Simulation summary

When an O atom (neighbours Ga at 1.80 Å (which has 4 O), Zn at 1.94 Å (4 O), In at 2.09 Å (5 O)) in amorphous 1:4:1 indium-gallium-zinc oxide (defect-free, quenched sample 5, 1 eV broadening, energy scale calibrated to ZnO's measured peak) is calculated with LAK with a full core hole on r2SCAN geometries (remark: such values missed their lab check; a learned potential made the glass), the onset of the O K-edge absorption (where the cross-section reaches 0.25 Mb) is 532.08 eV, the centroid of the O K-edge absorption (over 528 to 548 eV) is 538.56 eV, the peak energy of the O K-edge absorption (1st of 2 peaks) is 534.2 eV and the peak energy of the O K-edge absorption (2nd of 2 peaks) is 538.1 eV.
We ran r2SCAN with half a core hole on an O atom (neighbours Zn at 1.88 Å (which has 3 O), In at 2.06 Å (4 O), In at 2.12 Å (5 O); 2.43 Å from the defect) at an O vacancy (charge +2; the missing O was bonded to 3 In and 1 Ga; nearest metals In at 2.4 Å, In at 2.5 Å, Ga at 2.6 Å, In at 2.8 Å and Zn at 3.4 Å) in amorphous In-Ga-Zn oxide (In:Ga:Zn = 5:1:6) (1 eV broadening, energy scale calibrated to ZnO's measured peak) (remark: such values missed their lab check; a learned potential made the glass) and found that its onset of the O K-edge absorption (where the cross-section reaches 0.25 Mb) is 531.14 eV, its centroid of the O K-edge absorption (over 528 to 548 eV) is 538.52 eV, its peak energy of the O K-edge absorption (1st of 3 peaks) is 533.6 eV, its peak energy of the O K-edge absorption (2nd of 3 peaks) is 538.3 eV and its peak energy of the O K-edge absorption (3rd of 3 peaks) is 543.9 eV.
When an O atom (neighbours Zn at 1.89 Å (which has 4 O), Zn at 1.94 Å (4 O), Zn at 1.95 Å (4 O)) in amorphous 1:1:4 indium-gallium-zinc oxide (defect-free, quenched sample 6, 1 eV broadening, energy scale calibrated to ZnO's measured peak) is calculated with LAK with a full core hole on r2SCAN geometries (remark: such values missed their lab check; a learned potential made the glass), the onset of the O K-edge absorption (where the cross-section reaches 0.25 Mb) is 531.42 eV, the centroid of the O K-edge absorption (over 528 to 548 eV) is 538.59 eV, the peak energy of the O K-edge absorption (1st of 4 peaks) is 533.4 eV, the peak energy of the O K-edge absorption (2nd of 4 peaks) is 536.2 eV, the peak energy of the O K-edge absorption (3rd of 4 peaks) is 541.2 eV and the peak energy of the O K-edge absorption (4th of 4 peaks) is 545.9 eV.
We ran r2SCAN with half a core hole on an O atom (neighbours In at 2.03 Å (which has 5 O), In at 2.07 Å (6 O), In at 2.09 Å (5 O)) in amorphous In-Ga-Zn oxide (In:Ga:Zn = 3:2:1) (defect-free, quenched sample 1, 1 eV broadening, energy scale calibrated to ZnO's measured peak) (remark: such values missed their lab check; a learned potential made the glass) and found that its onset of the O K-edge absorption (where the cross-section reaches 0.25 Mb) is 530.58 eV, its centroid of the O K-edge absorption (over 528 to 548 eV) is 538.62 eV, its peak energy of the O K-edge absorption (1st of 3 peaks) is 532.9 eV, its peak energy of the O K-edge absorption (2nd of 3 peaks) is 537.8 eV and its peak energy of the O K-edge absorption (3rd of 3 peaks) is 540.8 eV.
We ran LAK with a full core hole on r2SCAN geometries on an O atom (neighbours Ga at 1.84 Å (which has 4 O), Ga at 1.89 Å (4 O), Ga at 1.95 Å (5 O); 2.71 Å from the defect) at an O vacancy (charge 0; the missing O was bonded to 3 Ga; nearest metals Ga at 1.5 Å, Ga at 1.8 Å, Ga at 2.4 Å, Ga at 2.9 Å and In at 3.6 Å) in amorphous InGaO_x (In/Ga = 1/5) (1 eV broadening, energy scale calibrated to ZnO's measured peak) (remark: such values missed their lab check; a learned potential made the glass) and found that its onset of the O K-edge absorption (where the cross-section reaches 0.25 Mb) is 533.03 eV, its centroid of the O K-edge absorption (over 528 to 548 eV) is 538.74 eV and its peak energy of the O K-edge absorption (the only peak) is 534.6 eV.
We ran r2SCAN with half a core hole on an O atom (neighbours Ga at 1.85 Å (which has 4 O), Zn at 1.92 Å (4 O), Zn at 1.94 Å (4 O)) in amorphous GaZnO_x (Ga/Zn = 1/2) (defect-free, quenched sample 1, 1 eV broadening, energy scale calibrated to ZnO's measured peak) (remark: such values missed their lab check; a learned potential made the glass) and found that its onset of the O K-edge absorption (where the cross-section reaches 0.25 Mb) is 532.08 eV, its centroid of the O K-edge absorption (over 528 to 548 eV) is 539.07 eV, its peak energy of the O K-edge absorption (1st of 3 peaks) is 536.2 eV, its peak energy of the O K-edge absorption (2nd of 3 peaks) is 537.9 eV and its peak energy of the O K-edge absorption (3rd of 3 peaks) is 541.7 eV.
We ran r2SCAN with half a core hole on an O atom (of a hydroxyl; neighbours Zn at 1.98 Å (which has 4 O), In at 2.15 Å (5 O), Zn at 2.20 Å (4 O); H at 1.004 Å; 1.0 Å from the defect) at interstitial H (charge +1; as a hydroxyl; nearest metals Zn at 2.5 Å, Zn at 2.5 Å, In at 2.6 Å, Zn at 2.9 Å and Zn at 2.9 Å) in amorphous InZnO_x (In/Zn = 1/1) (1 eV broadening, energy scale calibrated to ZnO's measured peak) (remark: such values missed their lab check; a learned potential made the glass) and found that its onset of the O K-edge absorption (where the cross-section reaches 0.25 Mb) is 532.96 eV, its centroid of the O K-edge absorption (over 528 to 548 eV) is 540.02 eV, its peak energy of the O K-edge absorption (1st of 2 peaks) is 535.3 eV and its peak energy of the O K-edge absorption (2nd of 2 peaks) is 540.3 eV.
We ran LAK with a full core hole on r2SCAN geometries on an O atom (neighbours Ga at 1.83 Å (which has 4 O), Zn at 1.98 Å (4 O), In at 2.08 Å (5 O)) in InGaZnO4 (amorphous, quench rate = 270 K/ps) (defect-free, quenched sample 8, rearranged to a lower form, 1 eV broadening, energy scale calibrated to ZnO's measured peak) (remark: such values missed their lab check; a learned potential made the glass) and found that its onset of the O K-edge absorption (where the cross-section reaches 0.25 Mb) is 531.70 eV, its centroid of the O K-edge absorption (over 528 to 548 eV) is 538.67 eV, its peak energy of the O K-edge absorption (1st of 3 peaks) is 534.1 eV, its peak energy of the O K-edge absorption (2nd of 3 peaks) is 539.0 eV and its peak energy of the O K-edge absorption (3rd of 3 peaks) is 543.9 eV.